Calculated properties

cubic aluminum fluoride was studied in r2SCAN, where its formation energy per atom equals -3.86 eV per atom. When AlF3 (hexagonal, R-3c) is measured, the formation enthalpy is -1504.1 kJ/mol (298 K). Within r2SCAN, Mn2Ir4Al3 in #139 is found to have a D_calc of 12.99 g/cm³, an atomization energy per atom of 5.91 eV per atom and a density of states at the Fermi level of 0.139 per eV per atom. Within r2SCAN, B2 MnNi in #221 is found to have a G of 68 GPa and an E-modulus of 177 GPa. Within r2SCAN+rVV10, Bi2SnTe5 in #5 is found to have a net spin moment of 0.00 μB per atom.